Simulation summary

crystal; case; method; remark; result
reactant complex of the gas-phase abstraction Ir(Me-amd)(CO)2 + Cl → Ir(CH3NC(CH2)NCH3)(CO)2 + HCl; "doublet; Me-amd: N,N'-dimethylacetamidinate"; ωB97X-D3(BJ); -; "scissile C–H bond distance 1.10 Å; C-H MBO (bond broken on reaction) 0.93; Cl–H distance (bond formed in the reaction) 3.67 Å; Cl-H Mayer bond order (bond formed by the reaction) 0.00"
gas-phase oxidative addition of CH4 to Ru(CH2CHCH2)2 to form RuH(CH2CHCH2)2(CH3); -; ωB97X-D3(BJ); a species has a lower, rearranged form; "r(C···H) in the product (cleaved bond) 2.47 Å; C–H Mayer bond order in the product (broken bond) 0.02; distance between the newly bonded Ru and C atoms in the product 2.05 Å; Mayer bond order of the new Ru-C bond in the product 1.05; distance between the newly bonded Ru and H atoms in the product 1.59 Å; Mayer bond order of the new Ru-H bond in the product 0.72"
gas-phase oxidative addition of CH4 to Ni(PF3)3 to form NiH(CH3)(PF3)3; -; ωB97X-D3(BJ); a species has a lower, rearranged form; "r(C···H) in the product (cleaved bond) 3.48 Å; C–H Mayer bond order in the product (broken bond) 0.08; distance between the newly bonded Ni and C atoms in the product 1.99 Å; Mayer bond order of the new Ni-C bond in the product 0.80; distance between the newly bonded Ni and H atoms in the product 1.48 Å; Mayer bond order of the new Ni-H bond in the product 0.67"
reactant adduct of the vapor-phase abstraction step Ga(C2H5)3 + Cl → Ga(CH3CH)(C2H5)2 + HCl; multiplicity: doublet; ωB97X-D3(BJ); -; "scissile C–H bond distance 1.10 Å; C-H MBO (bond broken on reaction) 0.94; Cl–H distance (bond formed in the reaction) 3.16 Å; Cl-H Mayer bond order (bond formed by the reaction) 0.00"
the reactant complex of the gas-phase abstraction Ni(Me-amd)2 + OH → Ni(CH3NC(CH2)NCH3)(Me-amd) + H2O; "doublet; Me-amd: N,N'-dimethylacetamidinate"; ωB97X-D3(BJ); -; "scissile C–H bond distance 1.10 Å; C-H MBO (bond broken on reaction) 0.94; O–H distance (bond formed in the reaction) 3.90 Å; O-H Mayer bond order (bond formed by the reaction) 0.00"
the transition state of the gas-phase oxidative addition Co(CO)3 + CH4 → CoH(CH3)(CO)3; doublet path; ωB97X-D3(BJ); -; "bond-breaking C···H distance 1.76 Å; MBO(C–H) for the breaking bond 0.26; r_Co–C (forming bond) 2.02 Å; Mayer bond order (MBO) of the Co–C bond being formed 0.77; r_Co–H (forming bond) 1.46 Å; Mayer bond order (MBO) of the Co–H bond being formed 0.65"
the transition state of the gas-phase abstraction Cu(P(CH3)3)Cp + OH → Cu(P(CH2)(CH3)2)Cp + H2O; doublet path; ωB97X-D3(BJ); -; "bond-breaking C···H distance 1.97 Å; MBO(C–H) for the breaking bond 0.21; r_O–H (forming bond) 1.00 Å; Mayer bond order (MBO) of the O–H bond being formed 0.85"
homogeneous gas reaction Ti(CH3)Cl3 + CH3 → Ti(CH2)Cl3 + CH4 (abstraction route); -; ωB97X-D3(BJ); -; "C–H interatomic distance for the bond that reacts in the first reactant 1.10 Å; Mayer bond order of the first reactant's reacting carbon–hydrogen bond 0.91; atomic charge of Ti in the first reactant from Hirshfeld population analysis 0.45 e; atomic charge of C in the first reactant from Hirshfeld population analysis -0.24 e"